Simulation summary

With AM05, we obtain for a neutral germanium-site vacancy (V_Ge) (site 8 of 9) in ordered Sn0.1Ge0.9 in Cm (30-atom simulation cell, Sn-rich chemical potentials) a defect formation energy of 2.42 eV.
Calculations on a neutral titanium-site vacancy (V_Ti) (next to 4 C and 2 N) in Ti3CN2 in I4/mmm (30-atom supercell, elemental reference states) with DFT (r2SCAN) yield a defect formation energy of 5.92 eV.
Calculations on a neutral yttrium-site vacancy (V_Y) in Mg2Y Laves phase (36-atom simulation cell, Y-rich chemical potentials) with optB88-vdW (remark: doubtful: it includes the strain energy of another functional's geometry) yield a defect formation energy of 1.74 eV.
Calculations on a neutral Te-on-Bi antisite in GeBiSbTe4 in R3m (28-atom cell, from the pure elements) with PET-MAD-S 1.6 (machine-learned potential) (remark: doubtful: it includes the strain energy of another functional's geometry) yield a defect formation energy of 1.22 eV.
Calculations on a neutral platinum-site vacancy (V_Pt) in damiaoite (PtIn2) (24-atom simulation cell, In-rich chemical potentials) with WC (remark: doubtful: it includes the strain energy of another functional's geometry) yield a defect formation energy of 0.50 eV.
With SevenNet-0 (machine-learned potential), we obtain for a neutral lithium-site vacancy (V_Li) in rock-salt LiBr in Fm-3m (54-atom simulation cell, Li-rich chemical potentials) a defect formation energy of 2.48 eV.
Calculations on a neutral Ti vacancy in BaTiO3 in Amm2 (30-atom cell, from the pure elements) with SevenNet-0 (machine-learned potential) yield a defect formation energy of 13.37 eV.
Calculations on neutral antisite zirconium on the hafnium sublattice (Zr_Hf) (site 1 of 3) in Hf5ZrN6 in C2/m (36-atom supercell, elemental reference states) with MACE-MPA-0 (machine-learned potential) yield a defect formation energy of 0.13 eV.
With GFN1-xTB (tight binding), we obtain for a neutral rhodium interstitial (Rh_i) in face-centered cubic Rh (27-atom supercell, elemental reference states) a defect formation energy of 5.01 eV.
With SevenNet-0 (machine-learned potential), we obtain for a neutral Cd vacancy in BeCdSi2P4 in I-4 (32-atom cell, from the pure elements) a defect formation energy of 1.67 eV.
Calculations on a neutral Mn vacancy in CsMn2P2 in I4/mmm (25-atom cell, from the pure elements) with DFT (PBEsol) (remark: doubtful: the run may have ended in a false, metastable or unconverged electronic or spin state) yield a defect formation energy of 1.71 eV.
Calculations on neutral interstitial copper (Cu_i) in Ga2Al2GeO8 in C2/m (26-atom supercell, elemental reference states) with PET-OMat-S (machine-learned potential) yield a defect formation energy of 2.85 eV.
With DFT (PBE), we obtain for neutral antisite copper on the tin sublattice (Cu_Sn) in kesterite Cu2ZnSnSe4 in I-4 (32-atom supercell, elemental reference states) a defect formation energy of 1.08 eV.
With r²SCAN+D3(BJ), we obtain for neutral antisite silicon on the zinc sublattice (Si_Zn) in chalcopyrite ZnSiP2 (32-atom supercell, elemental reference states) (remark: doubtful: it includes the strain energy of another functional's geometry) a defect formation energy of 2.36 eV.
Calculations on neutral interstitial hydrogen (H_i) in NaReO4 in C2/c (24-atom supercell, elemental reference states) with DFT (PBEsol) (remark: doubtful: it relaxed to a cell whose proportions differ from the given one's by over 8%) yield a defect formation energy of 0.76 eV.
With DFT (PBEsol), we obtain for neutral interstitial nitrogen (N_i) in MoAs in P63/mmc (32-atom simulation cell, Mo-rich chemical potentials) (remark: doubtful) a defect formation energy of 1.71 eV.
With PBE+D3(BJ), we obtain for a neutral Se-on-Te antisite (next to 3 In) in In3GaTe2Se2 in P3m1 (32-atom cell, from the pure elements) a defect formation energy of -0.52 eV.
With DFT (r2SCAN), we obtain for a neutral phosphorus interstitial (P_i) in SnP3 in R-3m (32-atom simulation cell, P-rich chemical potentials) (remark: doubtful: it includes the strain energy of another functional's geometry) a defect formation energy of 2.04 eV.
With DFT (r2SCAN), we obtain for a neutral oxygen-site vacancy (V_O) (next to 1 Mn) in Sr2MnO4 in I4/mmm (28-atom supercell, elemental reference states) a defect formation energy of 4.11 eV.
With DFT (PBEsol), we obtain for a neutral Fe vacancy in L12 Pd3Fe in Pm-3m (32-atom cell, Pd-rich) (remark: doubtful) a defect formation energy of 1.03 eV.
With MACE-MPA-0 (machine-learned potential), we obtain for a neutral tungsten interstitial (W_i) in WP in P-6m2 (36-atom simulation cell, W-rich chemical potentials) a defect formation energy of 6.05 eV.
With SevenNet-l3i5 (machine-learned potential), we obtain for a neutral Si vacancy (next to 3 Ge and 1 Si) in SiGe in Pmc21 (24-atom cell, Ge-rich) a defect formation energy of 1.98 eV.
With DFT (PBEsol), we obtain for neutral interstitial nitrogen (N_i) in Nb in Im-3m (32-atom supercell, elemental reference states) (remark: doubtful: it includes the strain energy of another functional's geometry) a defect formation energy of -2.99 eV.
With SevenNet-0 (machine-learned potential), we obtain for a neutral tellurium-site vacancy (V_Te) (site 2 of 6) in Bi5SbTe9 in Cm (30-atom supercell, elemental reference states) (remark: doubtful: it includes the strain energy of another functional's geometry) a defect formation energy of 1.13 eV.
With PET-MAD-S 1.6 (machine-learned potential), we obtain for a neutral Hf vacancy in HfRh3 in Pm-3m (32-atom cell, Rh-rich) a defect formation energy of 2.82 eV.
With PET-OMat-S (machine-learned potential), we obtain for a neutral tantalum-site vacancy (V_Ta) in M'-type YTaO4 (24-atom supercell, elemental reference states) a defect formation energy of 17.06 eV.
With DFT (PBEsol), we obtain for a neutral K vacancy (next to 4 Ag, 4 Se and 1 Te) in K2Ag2SeTe in P4mm (24-atom cell, from the pure elements) a defect formation energy of 1.99 eV.
Calculations on a neutral Hf vacancy (site 1 of 2) in Hf4ZrN5 in R-3m (40-atom cell, from the pure elements) with DFT (r2SCAN) (remark: doubtful: it includes the strain energy of another functional's geometry) yield a defect formation energy of 1.89 eV.
With PET-OMat-S (machine-learned potential), we obtain for neutral antisite hafnium on the tantalum sublattice (Hf_Ta) in HfTa3C4 in Pm-3m (32-atom supercell, elemental reference states) a defect formation energy of -0.89 eV.
Calculations on a neutral germanium-site vacancy (V_Ge) (site 3 of 3) in ordered Ge1.5Si1.5N4 in Pm (28-atom supercell, elemental reference states) with rVV10 (remark: doubtful: it includes the strain energy of another functional's geometry) yield a defect formation energy of 8.69 eV.
Calculations on a neutral F interstitial in K3Ta2NbO9 in P4/mmm (30-atom cell, from the pure elements) with SevenNet-0 (machine-learned potential) yield a defect formation energy of 0.49 eV.
With DFT (PBEsol), we obtain for a neutral oxygen-site vacancy (V_O) (site 2 of 2) in MgC4H4O4 in C2 (26-atom supercell, elemental reference states) a defect formation energy of 4.96 eV.